DFT results

Compound & Case & Theory & Remark & Segregation energy at the most favorable site relative to the corresponding bulk TiSi2 site, negative if segregating [eV] \\
\hline
S-for-Ti substitution at the (101) twin boundary of C54-TiSi2 & 1.24 solute atoms per nm², with a the shortest axis and c the longest & GGA-PBEsol & not checked against measurements & -0.37 \\